First-principles data

PET-OMat-S (machine-learned potential) run on Ti2VAu [#131] finished: lowest optical-branch frequency at the BZ center (negative for an imaginary mode) = 97.20 cm^-1